Calculated properties

Crystal  Symmetry  Case  Method  Remark  Result  experimental value
Rb2ScAgCl6  Fm-3m, #225  -  PBEsol  -  volume 26.8 Å³ per atom  -
Be2Zn3SSe4  R3m, #160  -  HSE06  -  calculated smallest direct gap 3.013 eV  -
Pt5AlGa  P4/mmm  -  PBEsol  -  bulk modulus 212 GPa  -
Fr6H2BrCl3  Cm  -  PBEsol  -  mean electronic relative permittivity 2.899; long-wavelength refractive index (mean over directions) 1.702  -
Mg2Pb2SnS5  R3m, #160  +2.4% uniaxial strain along [0001], other dimensions held  MACE-MPA-0 (machine-learned potential)  -  energy relative to the unstrained cell 4.154 meV/atom; uniaxial stress, positive in tension 2.397 GPa  -
CdHgZn2Te2Se2  Cm, #8  -  HSE06  -  formation energy -0.59 eV per atom  -
MgHg7SSe7  P3m1, #156  -  PBEsol  doubtful: two programs disagree under PBEsol  volume 28.1 Å³ per atom  -
vanadium(IV) selenide  R3m, #160  at 2 GPa  r2SCAN+D3(BJ)  without LO-TO splitting  highest zone-center phonon frequency 361 cm⁻¹  -
Ta2MnVPt4  Cmmm, #65  -  SevenNet-l3i5 (machine-learned potential)  without LO-TO splitting  highest zone-center phonon frequency 208 cm⁻¹  -
ZrAuCd4  P6/mmm, #191  -  HSE06  without LO-TO splitting  highest zone-center phonon frequency 166 cm⁻¹  -
Ti2Al5Ag  Amm2, #38  -  EAM (force field)  -  volume 17.4 Å³ per atom  -
MgZnSe2  P-4m2, #115  at 6 GPa  r²SCAN  -  mean lattice thermal conductivity at 300 K 11.82 W/(m K); lattice thermal conductivity across the c axis at 300 K 12.85 W/(m K); lattice thermal conductivity along the c axis at 300 K 9.745 W/(m K); mean lattice thermal conductivity at 300 K with a single isotope of each element 12.33 W/(m K)  -
TaRu2Al  I-4m2, #119  -  HSE06  doubtful: the cell is unstable against strain in DFT  elastic constant C11 261.8 GPa; elastic constant C12 344.4 GPa; elastic constant C13 161.2 GPa; elastic constant C33 392.8 GPa; elastic constant C44 92.65 GPa  -
LaBiO2Se  I4mm  on the lattice of LaBiO2Te  LDA  -  calculated smallest direct gap 1.169 eV  -
Ga2TeSe  R-3m, #166  -  PET-OMAD-S (machine-learned potential)  -  lowest optical phonon at the zone centre (negative if imaginary) 83.34 cm⁻¹  -
Ge3Ga3Sb3SeS2  P31m, #157  -  HSE06+D3(BJ)  -  calculated band gap 0.71 eV  -
Sr2CrWO6  I4/m  -  PBEsol  -  density of states within about 0.2 eV of the Fermi level 0.148 states/eV per atom; spin polarisation near the Fermi level -100 %; largest spin moment on one atom 1.988 μB  -
Rh2In3  P-3m1, #164  -  HSE03  -  calculated band gap 0.00 eV  -
MoRu2Zn  Fm-3m, #225  at 10 GPa  HSE06  -  density of states within about 0.2 eV of the Fermi level 0.110 states/eV per atom  -
ZrTaP  P-62m  -  PBEsol  -  calculated band gap 0.00 eV  -
bismuth thiochloride  P63mc, #186  -  rev-vdW-DF2  -  density 5.463 g/cm³; mean distance to the nearest neighbour 2.800 Å; lattice constant a 4.031 Å; lattice constant c 11.94 Å; mean distance from the S site to its 3 nearest neighbours 2.734 Å  BiSCl (Pnma): density = 6.04 g/cm³ (298 K, X-ray)
Tl2MnSnSe4  I-42m, #121  -  MACE-MPA-0 (machine-learned potential)  -  volume 29.4 Å³ per atom  -
MoRhPt  I4mm, #107  -  PBEsol+DMFT  -  calculated band gap 0.00 eV  -
La3NiAl5  P-62m, #189  -  HSE06  -  volume 22.9 Å³ per atom  -